formula & case & theory & remark & electric quadrupole coupling constant C_Q of the O-17 nucleus [MHz] \\
\hline
a-InGaZnO4 model prepared by cooling at 270 K/ps & O atom (bonded to 2 Ga and 1 Zn; 3.41 Å from the defect) at an O vacancy holding one H (charge -1; as H on metal; the missing O was bonded to 2 In, 1 Ga and 1 Zn; nearest metals Zn at 1.8 Å, In at 1.8 Å, Ga at 1.9 Å, In at 2.7 Å and Ga at 3.3 Å) & LAK on r²SCAN geometries & such values missed their lab check; a learned potential made the glass; it may ionize in a larger cell; metals trap two of the electrons, and in HSE06 such forms are almost never as stable as charge +1; includes a lasting rearrangement of the glass & 4.74 \\